Pt4Ge4TeS3 [R3]; PBEsol; bulk modulus B 143 GPa
chalcopyrite CuGaSe2, at 1 GPa; PBEsol; bulk modulus B 75 GPa [measured: CuGaSe2 (chalcopyrite, I-42d) at ambient pressure: bulk modulus = 71 GPa]
Y3Ni2CuAl3 [P-62m]; MACE-MPA-0 (machine-learned potential); bulk modulus B 83 GPa
In4AsPSb2 [Cm]; SevenNet-l3i5 (machine-learned potential); bulk modulus B 43 GPa